Simulation summary

In the lab, Cu2S (α) shows a formation enthalpy of -79.5 kJ/mol (298.15 K). Within r2SCAN+rVV10, Cu2S [P21] is found to have an enthalpy of formation of -0.20 eV per atom.